LAK ΔSCF on r2SCAN geometries gives an O atom (of a hydroxyl; neighbours Ga at 1.96 Å (which has 3 O), Ga at 2.17 Å (5 O), In at 2.22 Å (5 O); H at 1.002 Å; 1.0 Å from the defect) at an O vacancy holding two H (charge +2; as one H on metal and a hydroxyl; the missing O was bonded to 1 Ga and 2 Zn; nearest metals Ga at 1.8 Å, Zn at 2.5 Å, Zn at 2.8 Å, In at 3.1 Å and Ga at 3.7 Å) in amorphous InGaZnO4 of low density (4.75 g/cm³) (remark: a learned potential made the glass; without the cell's charged background, about 0.2 eV higher per unit of positive charge) a core-electron binding energy shift ΔCEBE of O 1s from the O mean in the defect-free film of 2.20 eV.